Simulation summary

compound	symmetry	system	method	remark	result
monoclinic hafnia	-	Sr_Hf–H_i, spin magnetic moments of 1 and 0 μB in charge states -2 and -3, respectively	hybrid DFT (HSE06)	one charge is never the lowest (negative U); the pair isn't bound at some charges; one vibration describes it poorly; the host also self-traps holes; from an extrapolated curve; such barriers missed their lab check, and real ones can be far lower	classical hole trapping barrier from configuration-coordinate potential energy curves, defect charge -3 before capture 0.54 eV
β-silicon nitride	#176	point defect Ta_Si, spin magnetic moments of 0 and 1 μB in charge states -1 and -2, respectively	HISS	the spin is unsure; such barriers missed their lab check, and real ones can be far lower	electron capture barrier E_b (classical, CCD, initial charge state q = -1) 0.01 eV; Marcus barrier height for electron trapping at the defect with charge -1 0.01 eV